[r2SCAN+rVV10] hydroxylated α-Al2O3(0001), with 15.3 bridging OH per nm², surface O atom (bonded to Al, and to W of the adsorbate; 0.5 Å above the adsorbate-free surface's top heavy atom) beside the adsorbed product of the step O-H* + WF6 → O-WF5* + HF, coverage 0.73 per nm² (remark: the product may have lower forms): oxygen–aluminum bond length = 1.97 Å, interatomic distance of the O-W bond (substrate to adsorbate) = 1.78 Å